formula; symmetry; case; method; result
Nb4V2Mo3; P-3m1; +2% biaxial strain in the (0001) plane; LDA; density of states within about 0.2 eV of the Fermi energy 1.037 states/eV per atom
ordered GaSCl0.5I0.5; Pmm2, orthorhombic; -; HSE06; calculated energy gap 1.43 eV
titanium tin platinum telluride TiSnPtTe6; Cm, monoclinic; -3.6% biaxial strain in the (010) plane; PBEsol+DMFT; "maximum long-time d-shell magnetic moment in the paramagnetic phase 0.089 Bohr magnetons; maximum instantaneous local moment of a d shell 1.575 Bohr magnetons; m*/m_band 1.044"
RuRh8; I4/mmm; -; PET-OMAD-S (machine-learned potential); "single-crystal elastic constant C44 206.8 GPa; Hill-averaged Poisson ratio 0.231; polycrystalline longitudinal elastic wave velocity vl 6.439 km/s; shear sound speed (polycrystalline) 3.808 km/s; Debye characteristic temperature from elastic data 527.8 K"